First-principles data

## monoclinic SnSi5CGe5 (Cm), neutral silicon vacancy (site 4 of 5), 36 atoms/cell
PBEsol results
remark: doubtful: it relaxed to a cell whose proportions differ from the given one's by over 8%
electronic density of states near the Fermi level (within about 0.4 eV): 0.224 states/eV per atom